Calculated properties

Calculations on a neutral gallium monovacancy (V_Ga) (8-fold site) in AgAu4Ca2Ga3 (P-4m2) (30-atom cell, from the pure elements) with hybrid DFT (HSE06) (remark: doubtful: it includes the strain energy of another functional's geometry) yield an E_f of 1.13 eV.
With DFT (PBEsol), we obtain for a neutral ruthenium-on-tungsten antisite (Ru_W) in B2RuW2 (P4/mbm) (30-atom cell, from the pure elements) an E_f of 0.17 eV.
Calculations on a neutral Cd-on-Mg antisite (site 2 of 2) in Mg2CdZn3S6 (Cm) (24-atom cell, from the pure elements) with PET-OMat-S+D3(BJ) (machine-learned potential) yield an E_f of 1.73 eV.
Calculations on a neutral yttrium-on-aluminum antisite (Y_Al) in Al3FeSn2Y3 (P-62m) (27-atom cell, from the pure elements) with hybrid DFT (HSE06) (remark: doubtful: it includes the strain energy of another functional's geometry) yield an E_f of 1.25 eV.
With hybrid DFT (HSE06), we obtain for a neutral W-on-Cr antisite in CrV2WN4 (P-6m2) (32-atom cell, from the pure elements) (remark: doubtful: it includes the strain energy of another functional's geometry) an E_f of -1.10 eV.
Calculations on a neutral Pt vacancy (site 3 of 4) in ZrTi2Pt9 (P4/mmm) (24-atom cell, from the pure elements) with DFT (r2SCAN) yield an E_f of 2.21 eV.
Calculations on a neutral phosphorus monovacancy (V_P) in AlBaO8P2 (P-3m1) (36-atom cell, from the pure elements) with WC (remark: doubtful: it includes the strain energy of another functional's geometry) yield an E_f of 13.79 eV.
With DFT (PBEsol), we obtain for a neutral silicon-on-germanium antisite (Si_Ge) (site 7 of 7) in Ge7Si5 (Pm) (24-atom cell, Si-rich) an E_f of 0.01 eV.
Calculations on a neutral palladium-on-silver antisite (Pd_Ag) in Ag2PdPt5 (C2/m) (32-atom cell, from the pure elements) with DFT (r2SCAN) yield an E_f of -0.11 eV.
Calculations on a neutral gallium monovacancy (V_Ga) (site 2 of 3) in AlGa5P4Sb2 (Pmm2) (48-atom cell, from the pure elements) with vdW-DF3-opt2 (remark: doubtful: it includes the strain energy of another functional's geometry) yield an E_f of 2.01 eV.
With MACE-MPA-0 (machine-learned potential), we obtain for a neutral copper monovacancy (V_Cu) (site 2 of 4) in AuCu9Pt2 (P4/mmm) (48-atom cell, from the pure elements) an E_f of 1.18 eV.
Calculations on the neutral oxygen interstitial (O_i) in ordered InAs0.4Sb0.6 (C2/m) (30-atom cell, from the pure elements) with DFT (r2SCAN) yield an E_f of -1.79 eV.
With hybrid DFT (HSE06), we obtain for a neutral sulfur monovacancy (V_S) (site 4 of 6) in Cd5PbS6 (Pm) (24-atom cell, from the pure elements) (remark: doubtful: it includes the strain energy of another functional's geometry) an E_f of 3.05 eV.
With DFT (LDA), we obtain for a neutral zinc monovacancy (V_Zn) in BiInS4Zn (Imma) (28-atom cell, from the pure elements) (remark: doubtful: it includes the strain energy of another functional's geometry) an E_f of 2.70 eV.
With DFT (r2SCAN), we obtain for a neutral lanthanum-on-gallium antisite (La_Ga) (12-fold site) in Ga9La3Mg2 (C2/m) (28-atom cell, from the pure elements) an E_f of 1.14 eV.
With DFT (PBEsol), we obtain for neutral interstitial chlorine (Cl_i) in Cl6InNiRb (P312) (27-atom cell, from the pure elements) an E_f of 0.60 eV.